Q: What does PBEsol give for TiV2NiSi2 (space group R-3m) (-4.5% biaxial strain in the (0001) plane, other dimensions held) (remark: doubtful: the average over energy may be far from the value at the Fermi level itself, and can even change the other way)?
A: The density of states within about 0.2 eV of the Fermi energy is 1.028 states/eV per atom.

Task: estimate the PBEsol result for Ni2YP2 (space group Fddd).
Answer: density of states within about 0.2 eV of the Fermi energy 0.351 states/eV per atom

Q: What does r2SCAN+rVV10 give for In2NbZr3C2 (space group P3m1)?
A: The density of states within about 0.2 eV of the Fermi energy is 0.340 states/eV per atom.

Q: What does r2SCAN-L give for AgPtIr2W4 (space group Pmm2) ((001) in-plane biaxial strain of -1%)?
A: The density of states within about 0.2 eV of the Fermi energy is 0.526 states/eV per atom.

Task: estimate the r2SCAN result for Ni2CoTaSi5 (space group Imm2).
Answer: density of states within about 0.2 eV of the Fermi energy 0.269 states/eV per atom

Task: estimate the optPBE-vdW result for MnGaAl3 (space group Imma).
Answer: density of states within about 0.2 eV of the Fermi energy 0.424 states/eV per atom, degree of spin polarisation around EF -1.70 % and largest atomic spin magnetic moment 0.600 Bohr magnetons

Q: What does r2SCAN give for AlRu4Nb2Ti (space group R-3m)?
A: The density of states within about 0.2 eV of the Fermi energy is 0.359 states/eV per atom.

Task: estimate the AM05 result for titanium (space group R-3m) (+0.8% uniaxial strain parallel to [1-100]).
Answer: density of states within about 0.2 eV of the Fermi energy 1.278 states/eV per atom and average electron speed at the Fermi level 2.685 10⁵ m/s